Computed values

ωB97M-V/SMD//B3LYP-D4 predicts that Int-1 of the acidic (H₃O⁺) hydrolysis of Ge–O in the GeO₂ model cluster Ge(OGeH₃)(OH)₂–OGeH₃ (aqueous) (3 further explicit waters, etchant at 1 mol/L, associative path; at this point: adduct) has a Wiberg bond index of the Ge–O bond to the leaving group of 0.45, a net atomic charge of the germanium centre from intrinsic atomic orbitals of 1.73 e and an IAO atomic charge on the departing O atom of -0.77 e.
ωB97M-V/SMD//B3LYP-D4 predicts that the second transition state in the aqueous cleavage of the Ge-O bond of Ge(OH)3-OSiH3 (a cluster model of SiGe's oxide) by H3PO4 (2 further explicit waters, etchant at 1 mol/L, associative path; at this point: H transfer) has a Wiberg bond index of the Ge–O bond to the leaving group of 0.45, a net atomic charge of the germanium centre from intrinsic atomic orbitals of 1.74 e and an IAO atomic charge on the departing O atom of -0.88 e.
ωB97M-V/SMD//B3LYP-D4 predicts that the second transition state in the aqueous cleavage of the Ge-O bond of Ge(OH)3-OGe(OH)3 (a cluster model of GeO2) by HF (1 further explicit water, etchant at 1 mol/L, associative path; at this point: H transfer) has a Wiberg bond index of the Ge–O bond to the leaving group of 0.59, a net atomic charge of the germanium centre from intrinsic atomic orbitals of 1.79 e and an IAO atomic charge on the departing O atom of -0.97 e.